DFT results

KPdPu2Se4 in Cmcm; r2SCAN+rVV10; field gradient Vzz (K): 0.48 ×10²¹ V/m²; field gradient's asymmetry (K): 0.09; quadrupole coupling size (K): 0.701 MHz; highest NQR line (K): 0.351 MHz
L10 MnPd in P4/mmm; r²SCAN; field gradient Vzz (Mn): -1.34 ×10²¹ V/m²; field gradient's asymmetry (Mn): 0.00; quadrupole coupling size (Mn): 10.7 MHz; highest NQR line (Mn): 3.20 MHz